## LiMg2Pt (space group #225)
DFT (PBE) results
V/N: 17 Å3/atom

## Al2NP (space group #160), under biaxial strain of +1.2% in the (0001) plane
DFT-LDA results
V/N: 15 Å3/atom

## C6Si5V (space group #115), pressurized to 5 GPa
DFT (PBE) results
average DOS within approximately ±0.4 eV of the Fermi level: 0.208 states/eV per atom

## Ca2N (space group #166), pressurized to 4.5 GPa
DFT (PBEsol) results
resistivity–mean free path product in the basal plane: 20.73 10⁻¹⁶ Ω m²
(ρλ)_c: 161.6 10⁻¹⁶ Ω m²

## Pb6SeTe5 (space group #10), sheared by +4.5% between the [100] and [001] axes
DFT (PBE) results
hole effective mass (harmonic mean over directions): 0.115 m0
E_strained − E_unstrained: 8.811 meV atom⁻¹
shear stress σs: 1.845 GPa

## Cr3InN (space group #221)
DFT-LDA results
wavenumber of the lowest-lying optical phonon at the Brillouin zone centre (negative if imaginary): 101.2 cm-1

## ClCsF2Tl (space group #44)
DFT (PBE) results
V/N: 28 Å3/atom

## K3O7Si2V (space group #63)
PBE+U results
V/N: 14 Å3/atom